{"formula": "2-atom Ag cluster on the clean buckled-dimer Ge(100)-p(2×2) surface", "case": "without surface reaction", "xc": "DFT (PBEsol)", "remark": "the same calculation in r2SCAN+rVV10 missed its lab check; an atom lies within the surface", "energy of the heaped or upright form less the flat-lying form [eV]": 0.59}
{"formula": "scandium-doped ZrO₂ in the polar Pca2_1 phase, Sc on 18.8% of cation sites with compensating V_O on 4.69% of O sites", "case": "σ = 0, single SQS configuration, Zr₂₆Sc₆O₆₁", "xc": "r2SCAN+rVV10", "remark": "not checked against measurements; a more distorted form of the stress-free polar phase is lower", "mean optical permittivity": 4.90}
{"formula": "a stack of MoSe2, WSe2 and WSe2 (bottom to top) in AbA BcB CaC stacking", "case": "sites lettered from the bottom, anions in capitals, strained to a common lattice", "xc": "HSE06 on r2SCAN+rVV10 geometries", "remark": "not checked against measurements", "calculated band gap [eV]": 1.49}
{"formula": "breaking of the Si-N bond by H₂F₃⁻(aq) in SiN_x modeled as the cluster SiF₃-N(SiH₃)₂", "case": "3 additional explicit water molecules, 1 M etchant, associative mechanism", "xc": "PBE0-D3(BJ)/SMD//B3LYP-D4", "remark": "this method missed its lab check; the change with temperature is unreliable; ωB97M-V's Si-N barriers are far below those from measured etch rates", "log10 of the Eyring rate per bond in s⁻¹ (80 °C, 1 mol/L of etchant)": 5.4}
{"formula": "β-Si₃N₄", "case": "pair made of a vacant nitrogen site and substitutional titanium on the silicon site, charge 0, spin 1/2, on the N site with 3 Si at a mean 1.73 Å, about Cs symmetry, nucleus: Ti with 4 N at 1.91 to 2.75 Å, part of the defect and with the most spin", "xc": "PBEsol on HSE06 geometries", "remark": "transition-metal guests' couplings missed their lab check; the orbital term is left out, and may be large", "axial ⁴⁷Ti hyperfine coupling b (A∥ = a + 2b) [MHz]": -7.69}
{"formula": "a-HfO₂ with a surface OH coverage of 6.7 per nm²", "case": "reaction [C6H6N]* + HfI4 → I* + [C6H6N]HfI3 at a full inhibitor layer of aniline (bound by aniline + OH* → C6H6N* + H2O; 4.2 per nm²), surface cell area 1.19 nm², p = 10 Pa", "xc": "transition-state theory on ωB97M-V//r2SCAN+rVV10", "remark": "not checked against measurements; from a constrained structure, not a true saddle; one patch of a glass that a learned potential made; with estimated vibrations", "Arrhenius activation energy of the reaction from the adsorbed state (250 °C) [eV]": 0.94, "log10 of the rate constant of the reaction from the adsorbed state in s⁻¹ (250 °C)": 2.9, "log10 of the reverse rate constant in s⁻¹ (250 °C)": 2.1, "log10 of the reaction probability per collision (250 °C)": -9.0}
{"formula": "4H-SiC(0001) with a single hydrogen atom chemisorbed on each first-layer Si atom", "case": "etch step (*C)3SiH + F(g) → (*C)3Si• + HF(g) (F• taking H), 0.98 nm² surface cell", "xc": "HSE06-D3(BJ)//r2SCAN+rVV10", "remark": "on the hexagonally stacked one of this polytype's two terraces", "calculated gap of the thin slab with its surface states (before the step) [eV]": 3.44, "highest occupied level of the slab (before the step, relative to vacuum) [eV]": -6.51, "lowest unoccupied level of the slab (before the step, relative to vacuum) [eV]": -3.07, "calculated gap of the thin slab with its surface states (after the step, with any gaseous product gone) [eV]": 2.21, "highest occupied level of the slab (after the step, with any gaseous product gone, relative to vacuum) [eV]": -5.63, "lowest unoccupied level of the slab (after the step, with any gaseous product gone, relative to vacuum) [eV]": -3.43}
{"formula": "vacuum-separated Hf₀.₅Zr₀.₅O₂ (001) slab containing 6 cation planes and constructed from the non-centrosymmetric orthorhombic structure (space group Pca2_1)", "case": "polar axis c, Hf and Zr in alternate planes, with 1 × (O replaced by N on the positive face and H⁺ added on the negative face) per 26 Å² cell", "xc": "one-shot HSE06 on r2SCAN+rVV10 orbitals and geometries", "remark": "this method missed its lab check; sensitive to the arrangement of H; the k-mesh can miss a band edge", "ionisation energy (from the bulk band edge, polarization's positive face) [eV]": 8.92, "ionisation energy (from the bulk band edge, polarization's negative face) [eV]": 7.39}
{"formula": "HfO₂ (polar orthorhombic, No. 29) doped with Ca and Nb on 3.12% and 6.25% of the cation sites respectively", "case": "σ = 0, single SQS configuration, Hf₂₉Nb₂CaO₆₄", "xc": "r2SCAN+rVV10", "effective coordination number of Nb": 6.6, "mean bond length of Nb [Å]": 2.048, "effective coordination number of Hf": 6.7, "mean bond length of Hf [Å]": 2.130, "effective coordination number of Ca": 6.8, "mean bond length of Ca [Å]": 2.291}
{"formula": "gas-phase dissociative ionization e⁻ + Ta(NtBu)(NMe2)3 → Ta(NtBu)(NMe2)2 + NMe2⁺ + 2 e⁻", "xc": "B2GP-PLYP-D3(BJ)//ωB97X-D3(BJ)", "remark": "not checked against measurements; a ground state's spin is unsure; the ion is taken intact, though it has a lower isomer", "thermochemical threshold energy at 0 K [eV]": 12.93}
{"formula": "dissociative electron capture by gaseous BCl₂(NCO) to form the BCl₂⁻ anion and neutral NCO", "xc": "ωB97M-V//ωB97X-D3(BJ)", "remark": "not checked against measurements", "thermochemical threshold energy at 0 K [eV]": 4.32}
{"formula": "dissociative electron attachment to gas-phase In(SiH₃) giving SiH₃⁻ and In", "xc": "B2GP-PLYP-D3(BJ)//ωB97X-D3(BJ)", "remark": "not checked against measurements", "thermochemical threshold energy at 0 K [eV]": 0.82}
{"formula": "OH-terminated a-Al₂O₃ with 0.9 HCl/nm² adsorbed (rearranged structure)", "case": "reaction HCl(g) → HCl(surface, split or whole), 1.11 nm² surface cell", "xc": "RPBE//r2SCAN+rVV10", "remark": "not checked against measurements; a rebuilt layer, which a real surface needn't reach; one patch of a glass that a learned potential made", "mean reaction energy (from zero up to this coverage) [eV]": -0.77}
{"formula": "gaseous Ni(acac)Cl", "case": "acac: acetylacetonate", "xc": "r2SCAN-D4//ωB97X-D3(BJ)", "remark": "the singlet is spin-contaminated, so the true gap may be twice this", "energy of the singlet relative to the triplet [kJ/mol]": 34.6}
{"formula": "gaseous FeOF", "case": "name: fluorooxoiron", "xc": "B2GP-PLYP-D3(BJ)//ωB97X-D3(BJ)", "remark": "the quartet is spin-contaminated, so the true gap may differ much; a ground state's spin is unsure", "electronic energy of the quartet relative to the sextet [eV]": 0.49}
{"formula": "single gas-phase pair of neutral S and Ta atoms", "case": "lowest-energy state found, with respect to the isolated atoms", "xc": "scalar-relativistic LDA", "remark": "not checked against measurements", "interaction energy (0.6 Å apart) [eV]": 870.6, "interaction energy (0.7 Å apart) [eV]": 510.6, "interaction energy (0.8 Å apart) [eV]": 312.6}
{"formula": "hydroxylated MgO(111), with 13.1 bridging OH per nm², after replacing 9.8 OH per nm² by Cl", "case": "reaction OH(surface) + HCl(g) → Cl(surface) + H2O(g), 0.92 nm² cell", "xc": "RPBE//r2SCAN+rVV10", "remark": "not checked against measurements; a rebuilt layer, which a real surface needn't reach; this coverage is unstable against its neighbours, or a lower structure was missed", "mean reaction energy (from zero up to this coverage) [eV]": 0.21, "mean reaction energy (from 6.6 per nm² up to this coverage) [eV]": 0.08}
{"formula": "aqueous Si(OH)₃-OSiH₃ + F⁻ reaction (Si–O cleavage, SiO₂ cluster model)", "case": "3 additional explicit water molecules, 1 M etchant, associative mechanism", "xc": "LC-ωPBE-D3(BJ)/SMD//B3LYP-D4", "remark": "this method missed its lab check", "Gibbs energy barrier at 25 °C (largest rise from the reactants or any minimum reached first) [kJ/mol]": 68.0, "log10 of the Eyring rate per bond in s⁻¹ (25 °C, 1 mol/L of etchant)": 0.9}
{"formula": "breaking of the Si-N bond by H₂PO₄⁻(aq) in SiN_x modeled as the cluster Si(NH₂)₂(OH)-NHSiH₃", "case": "3 additional explicit water molecules, 1 M etchant, associative mechanism", "xc": "ωB97M-V/SMD//B3LYP-D4", "remark": "this method missed its lab check; the change with temperature is unreliable; ωB97M-V's Si-N barriers are far below those from measured etch rates", "Gibbs energy barrier at 80 °C (largest rise from the reactants or any minimum reached first) [kJ/mol]": 51.0, "log10 of the Eyring rate per bond in s⁻¹ (80 °C, 1 mol/L of etchant)": 5.3, "Gibbs energy barrier at 160 °C (largest rise from the reactants or any minimum reached first) [kJ/mol]": 67.1, "log10 of the Eyring rate per bond in s⁻¹ (160 °C, 1 mol/L of etchant)": 4.9}
{"formula": "fcc Rh(111) / ~15 Å melt-quenched TaN / fcc Rh(111) junction", "case": "mean of 3 small samples, listed from the bottom up, close-packed rows parallel, the two leads aligned", "xc": "r2SCAN meta-GGA", "remark": "this method missed its lab check; a learned potential made the glass; it has moments that may be an artifact", "rigid work of separation (at the weakest rigid cut) [J/m²]": 3.53, "relaxed work of separation (at the weakest rigid cut) [J/m²]": 3.35}
{"formula": "corundum-type Ga₂O₃", "case": "substitutional silicon on the gallium site, direction-averaged, q = +1, n_def = 1e20 cm⁻³, carrier-phonon scattering not included", "xc": "r2SCAN + T-matrix and Boltzmann transport", "remark": "this method missed its lab check on dopants that give free carriers; the defect's scattering is probably a little low", "lattice thermal conductivity at 300 K (with only the defect's force-constant change) [W/(m K)]": 15.5}
{"formula": "InP", "case": "substitutional carbon on the phosphorus site, defect charge -1, carrier-phonon scattering not included", "xc": "r2SCAN + T-matrix and Boltzmann transport", "remark": "this method missed its lab check on dopants that give free carriers; the defect's scattering is probably a little low", "lattice thermal conductivity at 300 K (1e17 defects/cm³) [W/(m K)]": 64.2, "lattice thermal conductivity at 300 K (1e18 defects/cm³) [W/(m K)]": 63.7, "lattice thermal conductivity at 300 K (1e19 defects/cm³) [W/(m K)]": 59.5, "lattice thermal conductivity at 300 K (1e20 defects/cm³) [W/(m K)]": 41.0, "lattice thermal conductivity at 300 K (1e21 defects/cm³) [W/(m K)]": 19.9}
{"formula": "Y-substituted wurtzite AlN (8.33% cation-site substitution)", "case": "(0001) film, εxx = εyy = +3%, single SQS cell (Al₄₄Y₄N₄₈)", "xc": "r2SCAN+rVV10", "remark": "not checked against measurements", "longitudinal sound speed along c at open circuit [km/s]": 9.62}
{"formula": "tetragonal (P42/nmc) ZrO2 with Ce on 6.25% of the cation sites", "case": "clamped to the polar phase's (111) plane at +1% biaxial strain, in its own lowest orientation, one quasi-random Zr30Ce2O64 cell", "xc": "DFT (PBEsol)", "remark": "not checked against measurements", "mean optical permittivity": 5.72}